Computed values

compound  system  method  net unpaired spin inside the atomic Voronoi polyhedron [electrons]
Si  substitutional niobium atom (NbSi), charge -1, spin 1, about Td symmetry, nucleus: Nb with 4 Si at 2.50 Å, part of the defect and with the most spin  PBEsol on HSE06 geometries  1.122